Simulation summary

At the r²SCAN+rVV10 level, a (0001)-oriented surface of nevskite (bismuth monoselenide) shows a surface formation energy of 0.15 J m⁻². At the r²SCAN level, AlCd2BiCl4 in I4_1/amd, no. 141 shows a heat of formation of -1.11 eV per atom. According to r²SCAN, ScZr<sub>5</sub>Be<sub>2</sub>B<sub>10</sub> in P2/m, monoclinic has a bulk modulus of 212 GPa. According to r²SCAN, HgMoAsPSe2 in P3m1 has a r2SCAN-calculated ε<sub>inf</sub> of 14.32. At the r²SCAN level, Os<sub>2</sub>N in P6<sub>3</sub>/mmc, hexagonal shows a magnetic moment per atom of 0.00 μ_B/atom. According to GGA-PBEsol, the Ru<sub>2</sub>Be<sub>3</sub>Ge(101) surface in P4/mmm, tetragonal has a vacuum work function of 4.51 eV. According to r²SCAN's bands fitted to HSE06's (with spin-orbit coupling), Na6LaSb3 in Immm has a HSE06+SOC band gap of the bands used of 0.59 eV. According to r²SCAN with independent particles and HSE06's gap, where absorption reaches 1 per μm, ordered CsSn<sub>2.5</sub>Si<sub>1.5</sub>B<sub>8</sub>N<sub>8</sub>F<sub>12</sub> in P1, triclinic (gap: HSE06, wavelength: 589, thickness: 500) (remark: by direct transitions alone, 0.22 eV above the indirect gap) has an E(α = 1 μm⁻¹) of 5.46 eV. At the r²SCAN+U level, double perovskite barium manganese tungstate in Fm-3m, cubic shows a density of 7.28 g/cm^3 and an energy above the convex hull of competing phases of -59 meV per atom. At the r²SCAN+rVV10 level, HgCd2PoTe2 in P3m1 shows a mean atomic volume of 35.6 Å3/atom. At the r²SCAN+rVV10 level, LuCuCdZnTe<sub>4</sub> in R3m, rhombohedral shows a density of 6.63 g/cm^3, an energy above the convex hull of competing phases of 44 meV per atom and a cohesive energy of the solid of 3.43 eV per atom. According to r²SCAN, Ag<sub>5</sub>Mn<sub>4</sub>Ga<sub>5</sub>CrTe<sub>15</sub> in Cm, monoclinic has a G of 14 GPa and an elastic modulus of 37 GPa. At the r²SCAN level, Cs<sub>3</sub>GaO<sub>3</sub> in P2<sub>1</sub>/c, monoclinic shows a bulk modulus of 29 GPa. According to r²SCAN, for the best-conducting or the mean polarisation, Pt3Te22 in Cm (wavelength: 633, thickness: 10) (remark: above a zero of ε1 at 5.12 eV that is too damped to count) has an E<sub>pl</sub> of the lowest plasmon mode (best-conducting or average polarization) of 17.36 eV. At the r²SCAN level, Fe<sub>3</sub>Co<sub>2</sub>NiSi<sub>2</sub> in P-4m2, tetragonal shows a magnetic moment per atom of 1.41 μ_B/atom. At the r²SCAN level, LiZr<sub>3</sub>TaN<sub>6</sub> in Fdd2, orthorhombic shows a density of 6.65 g/cm^3, an energy above the convex hull of competing phases of 106 meV per atom and a cohesive energy of the solid of 6.54 eV per atom. At the r²SCAN level, NaGaAlSnAs<sub>3</sub> in R3m, rhombohedral shows a G of 24 GPa and an elastic modulus of 60 GPa. According to GGA-PBEsol, TcBe in Pmma has a mean atomic volume of 11.2 Å3/atom. According to r²SCANh, InSbO3 in Pnma (remark: without LO-TO splitting) has a maximum zone-center phonon frequency (no LO-TO splitting) of 626 cm-1. At the Meep, on r²SCAN with the gap of HSE06 level, BaCa<sub>2</sub>Te<sub>3</sub> in P-3m1, trigonal shows an efficiency of one zone of a flat lens at a wavelength of 532 nm of 68 %. According to r²SCAN, β-zirconium(II) iodide has a G of 11 GPa and an elastic modulus of 27 GPa. According to HSE, MnAl<sub>4</sub>P<sub>4</sub>Se in R3m, rhombohedral has a highest magnetic moment on any atom of 4.28 μB, a spontaneous magnetization of 0.00 T and an energy gain of the FM state over the most stable alternative spin configuration of -74 meV per magnetic atom. At the r²SCAN+rVV10 level, NaSnS<sub>2</sub> in R-3m, rhombohedral shows a heat of formation of -0.83 eV per atom. According to r²SCAN+U, CsTlCu<sub>2</sub>O<sub>2</sub> in Pmn2<sub>1</sub>, orthorhombic has a density of 6.11 g/cm^3 and an energy above the convex hull of competing phases of 46 meV per atom. According to r²SCAN, YZr3Mn4Fe16 in P-43m has a mean atomic volume of 14.1 Å3/atom. At the r²SCAN level, anhydrous sodium tetraborate in I4<sub>1</sub>cd, tetragonal (remark: without LO-TO splitting) shows a maximum zone-center phonon frequency (no LO-TO splitting) of 1476 cm-1. At the the Bethe-Salpeter equation (on r²SCAN's bands, from HSE06's gap) level, PbHfO3 in R-3 (gap: HSE06) shows a first optically allowed excitonic transition energy (using the HSE06 bandgap) of 4.21 eV. According to r²SCAN, Ti<sub>2</sub>Fe<sub>3</sub>Co<sub>3</sub> in P-6m2, hexagonal has a calculated E<sub>g</sub> of 0.00 eV. According to GGA-PBEsol, VW<sub>3</sub> in Fm-3m, cubic has a G of 129 GPa and an elastic modulus of 339 GPa. At the r²SCAN+DMFT at 600 K with a fixed double counting, paramagnetic, with an assumed rate for phonons level, Sn4Fe6Tb in R-3m, no. 166 (double counting: fixed, bands: r2scan, kelvin: 600) shows a DMFT-calculated specific electrical resistance at 600 K of 192 μΩ cm. When HgI2 (P42/nmc) is measured, the density is 6.36 g/cm³ (298 K). When HgI2 (red tetragonal, P42/nmc) is measured, the band gap is 2.1 eV (300 K). At the HSE06+D3 level, mercury diiodide in Cmce, orthorhombic shows a calculated direct band gap of 2.38 eV and a density of 6.51 g/cm^3. At the r²SCAN level, Ba<sub>3</sub>Ir<sub>2</sub>O<sub>9</sub> in R-3c, rhombohedral shows a density of 7.65 g/cm^3, an energy above the convex hull of competing phases of -27 meV per atom and a cohesive energy of the solid of 5.19 eV per atom.